DFT-PBE run on orthorhombic BaSrCuO3 in No. 44, +2% (001) biaxial strain finished: distance from O to its farthest first-shell neighbor = 2.091 Å, strain along the (001) plane normal = -1.397 %
MACE-MPA-0 (machine-learned potential) run on tetragonal Sr2CaTa3O9 in No. 123 finished: heat of formation = -2.98 eV per atom